Calculated properties

At the r²SCAN with HSE06 band edges level, Mn on Hf's site in Hf3O3N2 (space group Cm) (site 2a at 0.05 0 0.68, in the growth that favours it most) shows a formation energy (EF = Eg/2) of 2.17 eV. At the r²SCAN with HSE06 band edges level, Cu on Sr's site in Sr2CuO2Br (space group R-3m) (in the growth that favours it most) shows a formation energy (EF = Eg/2) of 1.08 eV. At the r²SCAN+rVV10 with HSE06 band edges level, a tin-on-cadmium antisite (SnCd) in CdSnSbP (space group #9) (under the most favorable growth conditions for the defect) (remark: further charges may be stable) shows a formation energy (EF = Eg/2) of 0.69 eV. At the r²SCAN+rVV10 with HSE06 band edges level, C on Sb's site in Ga4Sb3As (space group I-42m) (site 4d at 0 0.5 0.25, in the growth that favours it most) shows a formation energy (EF = Eg/2) of 1.81 eV.